O solutes at the symmetric Σ11 (113)[1-10] tilt boundary in fcc Cu, interstitial, 1.18 solute atoms/nm² by r2SCAN -> minimum O-Cu internuclear distance 2.04 Å, net Bader charge of the O solute atom -1.14 e, GB expansion along the plane normal, referenced to the clean GB 0.05 Å
alpha-Al2O3 [R-3c], Te on O's site, charge 0, atom: O with 4 Al at 1.74 to 2.07 Å, 3.9 Å from the defect by PBEsol ΔSCF on r²SCAN geometries (remark: such values missed their lab check) -> O 1s XPS chemical shift relative to the defect-free host 0.52 eV